First-principles data

Crystal & Case & Functional & Remark & Result \\
\hline
OH-terminated α-cristobalite SiO$_2$(101) with 4.9 single Si-OH groups per nm² & band of the O-H stretch of hydrogen-bonded OH bonded to Si (one mode per cell) at the reacting site before the step Zn-O-H* + Hf(NMe2)4 → Zn-O-Hf(NMe2)3* + HNMe2 (earlier: ZnMe2 binds at O-H and loses Me as CH4, then H2O replaces the grafted group's Me with OH, releasing CH4), lateral cell size 1.6 nm² & rev-vdW-DF2 & not checked against measurements & I$_{IR}$ per cell (E ⊥ surface) 300 km/mol \\
otherwise hydrogen-saturated 2×1 silicon (001) surface & band of the antisymmetric deformation of GeH3 bonded to Ge (2 modes per cell) at the reacting site after the step Ge2H6(g) → Ge2H5* + H* (at the two atoms of one dimer (bare Ge and bare Ge)), lateral cell size 2.4 nm² & DFT (PBEsol) & not checked against measurements; the product may have lower forms; rough, from few k-points & integrated IR absorption intensity per cell, summed over both in-plane polarisations 47 km/mol \\
NH$_2$/NH-terminated β-Si$_3$N$_4$(0001) (6.0 NH$_2$ nm⁻², 6.0 NH nm⁻²) & band of the antisymmetric Hf-N stretch of NH2 bonded to Hf (mixed with the rock of NH2 bonded to Hf; one mode per cell) at the reacting site after the step N-Hf(NH2)(NEtMe)2* + NH3 → N-Hf(NH2)2(NEtMe)* + HNEtMe (earlier: Hf(NEtMe)4 binds at N-H and loses NEtMe as HNEtMe, then NH3 replaces the grafted group's NEtMe with NH2, releasing HNEtMe), lateral cell size 1.5 nm² & rev-vdW-DF2 & not checked against measurements; the product may have lower forms; less sure, as it couples to atoms that were held & I$_{IR}$ per cell (E ⊥ surface) 0.1 km/mol \\